DFT results

compound & symmetry & case & functional & remark & result \\
\hline
RuSi & Pm$\bar{3}$m & missing Si atom & RPBE + defect scattering theory & not checked against measurements; may not be converged with the cell's size & residual resistivity per atomic percent in the dilute limit 8.02 μΩ cm per at.% \\
alpha-quartz SiO$_{2}$ & P3$_{2}$21 & pair made of Si-site As and F in an interstitial position, charge +1, spin 1/2, about C1 symmetry, nucleus: F with 1 O at 1.93 Å, part of the defect and with the most spin & PBEsol on HSE06 geometries & - & Voronoi spin population of the atom 0.471 electrons \\